{"formula": "reaction Ru(PhEt)(chd)* → Ru(cyclo[C(CH2CH2)CHCHCHCHCH])(chd)* + H* on Ru(10-15)", "case": "PhEt: ethylbenzene, chd: 1,3-cyclohexadiene", "xc": "rev-vdW-DF2", "remark": "this method missed its lab check; a bond is so stretched that an adsorbate may be little more than its pieces", "activation barrier from the adsorbed reactant [eV]": 0.51}
{"formula": "HBr(ads) → Br(ads) + H(ads) on Mo(110) with 3.6 Br atoms per nm² preadsorbed", "case": "surface cell area 1.12 nm²", "xc": "rev-vdW-DF2", "remark": "this method missed its lab check on clean surfaces' barriers; the saddle is mainly another motion than the bond's breaking", "activation barrier from the adsorbed reactant [eV]": 0.02, "reverse activation barrier from the separately adsorbed products [eV]": 2.34}